Computed values

[r2SCAN+rVV10] chlorine-passivated Si(100)-2×1 surface with one chlorine atom on each dimer atom, etch step (*Si)2(*SiCl)SiCl + HCl(g) → (*Si)2SiCl2 + *SiHCl (HCl breaking the Si-Si dimer bond; doped with As; As in place of a subsurface Si, two bonds from the site), computational cell spanning 1.18 nm² in the surface plane (remark: a state is metallic, and so sensitive to the k-mesh; for very heavy doping, and the dopant's effect is uncertain by about 0.1 eV): final-state length of the newly formed Si–Cl bond = 2.06 Å, final-state length of the newly formed Si–H bond = 1.51 Å